| Crystal | Symmetry | Case | Theory | Remark | Result |
|---|---|---|---|---|---|
| hexagonal CoNi5 (11-20) | P-6m2, No. 187 | film 7.3 angstroms in thickness | DFT-PBEsol | - | near-Fermi-level density of states (DOS, window half-width ≈ 0.2 eV) 1.524 states/eV per atom; electron spin polarization in an energy window around E_F -81.51 %; highest spin moment of any atom 1.959 μB |
| MnCu2Al Heusler alloy (110) | - | film 4.1 angstroms in thickness | DFT-PBEsol | - | near-Fermi-level density of states (DOS, window half-width ≈ 0.2 eV) 0.546 states/eV per atom; highest spin moment of any atom 3.822 μB |
| HfZrAg | I4mm | (110) surface, 11.3 Å film | DFT-r2SCAN | - | near-Fermi-level density of states (DOS, window half-width ≈ 0.2 eV) 1.083 states/eV per atom |
| monoclinic CoNiInSb (100) | P2_1, No. 4 | film 4.9 angstroms in thickness | DFT-r2SCAN | - | near-Fermi-level density of states (DOS, window half-width ≈ 0.2 eV) 0.600 states/eV per atom; electron spin polarization in an energy window around E_F -30.70 %; highest spin moment of any atom 1.781 μB |
| VCr2 | Cmcm | - | OFR2 | - | near-Fermi-level density of states (DOS, window half-width ≈ 0.2 eV) 0.540 states/eV per atom |
| orthorhombic Sc3GaO | Cmcm, No. 63 | - | DFT (LDA) | - | near-Fermi-level density of states (DOS, window half-width ≈ 0.2 eV) 0.756 states/eV per atom |
| Ir2NiGe4 | - | (001) film, about 11 Å thick (on the ordered crystal's own axes), with Pt for the outermost Ir | MS1 | - | near-Fermi-level density of states (DOS, window half-width ≈ 0.2 eV) 0.402 states/eV per atom |
| tetragonal Au4Cu4Ge (001) | I4/mmm, No. 139 | film 5.7 angstroms in thickness | HISS | doubtful | near-Fermi-level density of states (DOS, window half-width ≈ 0.2 eV) 0.145 states/eV per atom |
| Ru3ZnSi2 | P4/mmm | - | vdW-DF-C09 | - | near-Fermi-level density of states (DOS, window half-width ≈ 0.2 eV) 0.639 states/eV per atom |
| MoIr5Al4 | P4/mmm | (101) surface, 8.6 Å film | DFT-PBEsol | - | near-Fermi-level density of states (DOS, window half-width ≈ 0.2 eV) 0.480 states/eV per atom |
| tetragonal Sc5RhGa4 (110) | P4/mmm, No. 123 | film 4.7 angstroms in thickness | DFT-PBEsol | doubtful | near-Fermi-level density of states (DOS, window half-width ≈ 0.2 eV) 0.978 states/eV per atom |
| CsCl-type CaHg | Pm-3m | (110) surface, 13.1 Å film | DFT-r2SCAN | - | near-Fermi-level density of states (DOS, window half-width ≈ 0.2 eV) 0.549 states/eV per atom |